Q: What does PBE0-D3(BJ) give for gaseous GeMe3(OH)?
A: The shortest Ge-C bond length (center to ligand) is 1.935 Å, the longest Ge–C distance from central atom to ligand is 1.946 Å, the central-atom-to-ligand Ge-O distance is 1.794 Å, the IAO atomic charge at the Ge center is 1.23 e and the net Bader charge on the Ge center is 1.83 e.